Computed values

formula  space group  system  functional  remark  result
amorphous In-Ga-Zn oxide (In:Ga:Zn = 1:2:1)  -  In atom (bonded to 5 O at 2.05 to 2.20 Å), defect-free, quenched sample 6  r²SCAN  such values missed their lab check, which had only other elements; a learned potential made the glass  nuclear quadrupole interaction constant C_Q(¹¹⁵In) 338 MHz; asymmetry ηQ of the quadrupole coupling tensor 0.63
amorphous In-Ga-Zn-O (In:Ga:Zn = 2:1:2)  -  Zn atom (bonded to 5 O at 2.01 to 2.16 Å), no defects, quench #5  r²SCAN  such values missed their lab check; a learned potential made the glass  ⁶⁷Zn NMR quadrupolar coupling parameter C_Q 16.9 MHz; asymmetry ηQ of the quadrupole coupling tensor 0.59
cubic calcium fluoride  No. 225  complex formed by a fluorine vacancy and a hydrogen interstitial defect, charge 0, Td symmetry, local vibrational mode: the only one, 3-fold degenerate  PBEsol at r²SCAN's lattice  the H fills the vacancy  mode frequency (harmonic) 915 cm-1
C  Fd-3m  B on C's site next to a vacancy of C, net spin 2 μB at charge -1 and 1 μB at charge -2  DD-r²SCAN  the pair isn't bound at some charges  generalized coordinate change ΔQ, charge states -1/-2 0.58 amu^½ Å; ΔR_max between charge states -1 and -2 0.11 Å
gas-phase reaction Hf(MeCp)2(CH3)2 + SiH(NH2)3 → HfH(MeCp)2(CH3) + Si(CH3)(NH2)3  -  second reactant: a molecular model of a hydride on nitride; surface modeled: silicon nitride  ωB97M-V//ωB97X-D3(BJ)  -  ratio of the Eckart tunneling-corrected to the uncorrected rate constant for the highest TS at 100 °C 1; ratio of the Eckart tunneling-corrected to the uncorrected rate constant for the highest TS at 200 °C 1; ratio of the Eckart tunneling-corrected to the uncorrected rate constant for the highest TS at 300 °C 1; ratio of the Eckart tunneling-corrected to the uncorrected rate constant for the highest TS at 400 °C 1
alpha-Al2O3  R-3c  Cr on Al's site, charge -2, spin 5/2, about C3 symmetry, nucleus: Al with 6 O at 1.78 to 2.00 Å, 3.85 Å from the atom with the most spin, mean of 3 alike  r²SCAN on HSE06 geometries  the isotropic part lacks core polarization  ²⁷Al Fermi contact coupling A_iso 1.65 MHz; ²⁷Al anisotropic hyperfine constant b (A∥ = a + 2b) 0.33 MHz
hydroxylated monoclinic HfO2(-111) slab carrying 2.3 bridging and 2.3 terminal OH groups per square nanometer  -  band of the O-H stretch of hydrogen-bonded OH bonded to two Hf (one mode per cell) at the reacting site before the step O-H* + AlEt3 → O-AlEt2* + C2H6, 1.3 nm² surface cell  PBEsol  such values missed their lab check in r2SCAN+rVV10  harmonic normal-mode frequency 2689 cm-1
β-Si3N4(0001) with surface densities of 6.0 nm⁻² for NH2 and 6.0 nm⁻² for NH  -  band of the Hf-N stretch of NH2 bonded to Hf (the lower in wavenumber of 2 such; one mode per cell) at the reacting site before the step N-HfCl(NH2)2* + NH3 → N-Hf(NH2)3* + HCl (earlier: HfCl4 binds at N-H and loses Cl as HCl, then NH3 replaces the grafted group's Cl with NH2, releasing HCl (twice)), 1.5 nm² surface cell  PBEsol  not checked against measurements; less sure, as it couples to atoms that were held  IR intensity per cell from the dynamic dipole normal to the surface 4.7 km/mol
Si3N4-covered Si(001)  -  Si atom (bonded to 1 N at 1.63 Å, 1 H at 1.83 Å and 2 Si at 2.41 to 2.48 Å; bonded to the added H; 0.6 Å into the Si from the interface) at interstitial H (charge +1; 2.2 Å into the Si from the interface) in a stack  PBEsol ΔSCF on HSE06 geometries  atoms' shifts narrowly missed their lab check; one small model of the interface; the frozen core made Si's shifts 12% too large in test molecules  change in the same atom's Si 2p binding energy on introducing the defect 0.87 eV; Si 2p core-level shift in the initial-state approximation, with respect to the same atom in the absence of the defect 0.86 eV; final-state term of ΔEB(Si 2p) relative to the same atom in the defect-free model 0.01 eV
Si(100)-2×1 with the dangling bond of every dimer atom saturated by one Cl  -  etch step FNO(g) → F (held as an anion, near the surface but with no covalent bond to it) + NO (near the surface, with no covalent bond to it), with none of the surface's bonds parted, where the NO is held as a cation (the first reaction of FNO near the Si-Si back bond of (*Si)2(*SiCl)SiCl), cell area 1.18 nm²  r²SCAN+rVV10  -  vibrational zero-point correction to ΔE_ads of the unreacted molecule 0.03 eV; ΔZPE of reaction, from isolated reactants to product 0.02 eV
rearranged form of α-cristobalite SiO2(101) with NH2, after adsorbing 3.7 HF per nm²  -  removal of one surface atom as SiF4(g), 1.63 nm² cell  HSE06//r²SCAN+rVV10  not checked against measurements; an upper bound; the surface is metastable, as it has a lower form  E_rem, lowest value among the sites found, any ligands sourced from the surface 9.47 eV
C-type yttrium oxide  -  complex formed by aluminum at the yttrium position and calcium at the yttrium position, charge 0, spin 1/2, on the Y site with 6 O at a mean 2.28 Å and the Y site with 6 O at a mean 2.28 Å, about C1 symmetry, nucleus: Y with 6 O at 2.22 to 2.40 Å, 2.22 Å from the atom with the most spin  DD-PBE0 on HSE06 geometries  a lower, rearranged state exists  integrated spin magnetization in the atom's Voronoi volume -0.014 electrons
gas-phase adduct of TiBr4 with CH3SH preceding protonolysis to Ti(CH3S)Br3 and HBr  -  2S+1 = 1  ωB97X-D3(BJ)  -  H–Br distance (bond formed in the reaction) 3.24 Å; Mayer bond order of the new H–Br bond made by the reaction 0.00
ferroelectric LiTaO3  R3c  Ca on Ta's site, with the pure elements as reservoirs  rev-vdW-DF2 with HSE06 band edges  not checked against measurements  formation energy ΔEf with the Fermi level at the center of the bandgap 4.36 eV; defect charge state q (EF at midgap) -3 e
a C dangling bond (backed by three C, a C on a Si site of the top layer) with added S near the interface of SiO2 on the polar faces of 4H-SiC (model 4)  -  1.1 Å into the 4H-SiC from interface 1, the Si face, (0001), of 4H-SiC against SiO2  TASK  one site in one model; one charge is only metastable; a lower structure may be missing; a nearby site is lower; a lower state of another sort isn't counted; its depth differs with its charge; the same calculation in HSE06 missed its lab check  (+1/0) charge transition level above the VBM of 4H-SiC -0.22 eV
bare Cu(111)  -  F atom (bonded to Ta; F-Ta 1.84 Å) of intact adsorbed TaF5, coverage 1.14 per nm²  r²SCAN ΔSCF on r²SCAN+rVV10 geometries  not checked against measurements; a charge-transfer final state, so the main line may lie higher  ΔEB(F 1s) + Φ(adsorbate-free surface), relative to the average over 5 F bonded to Ta in gaseous TaF5 -2.58 eV; final-state (screening) part of the F 1s shift (relative to F bonded to Ta in gaseous TaF5, a mean over 5 such atoms, after adding the adsorbate-free surface's work function) -2.43 eV